Simulation summary

## gallium(III) phosphide (GaP), Pt at the Ga position (PtGa), charge -2, spin 1/2, about Cs symmetry, nucleus: Ga with 4 P at 2.32 to 2.38 Å, 3.72 Å from the atom with the most spin, mean of 3 alike
PBEsol on HSE06 geometries results
remark: the isotropic part lacks core polarization
isotropic ⁶⁹Ga hyperfine coupling a: 113 MHz
axial ⁶⁹Ga hyperfine coupling b (A∥ = a + 2b): 4.95 MHz

## HCOOH(ads) → CHOH(ads) + O(ads) on Ru(0001) with 2.9 nm⁻² of preadsorbed trimethylenemethane, 1.02 nm² cell, tmm: trimethylenemethane
optB88-vdW//rev-vdW-DF2 results
remark: the same calculation in rev-vdW-DF2 missed its lab check on clean surfaces' barriers; the barrier may be too high, as the path starts above the reactants' lowest state
activation barrier from the adsorbed reactant: 1.08 eV
energy of the transition state relative to the gas-phase reactant: 0.60 eV
energy of the transition state less that on the clean surface, both relative to the gas: 0.83 eV

## Al(CH3)2_ads + CuCl_ads → Al(CH3)2Cl_ads + Cu_ads on mixed Al/Cu-terminated θ-CuAl2(101)
harmonic transition-state theory on rev-vdW-DF2 results
remark: this method missed its lab check on barriers; the saddle is only one stage's, and another may be higher; DFT didn't follow the whole path
log10 of the forward rate constant in s⁻¹ (200 °C, per site at unit coverages): 12.0
log10 of the forward rate constant in s⁻¹ (300 °C, per site at unit coverages): 11.9
log10 of the forward rate constant in s⁻¹ (400 °C, per site at unit coverages): 11.8
log10 of the backward rate constant in s⁻¹ (300 °C, per site at unit coverages): 10.4

## CH3C(C)NCCHN* → CH3C(C)NC* + HCN* on the Al/Co-terminated CoAl(110) surface with 14.3 preadsorbed Al atoms/nm², slab area 0.91 × 10⁻¹⁴ cm² per cell
rev-vdW-DF2 results
remark: this method missed its lab check on clean surfaces' barriers; an adsorbed state may be short-lived; the barrier may be too high, as the path starts above the reactants' lowest state; the surface itself rearranges; the barrier may be too low, as DFT didn't follow the whole path
activation barrier from the adsorbed reactant: 1.85 eV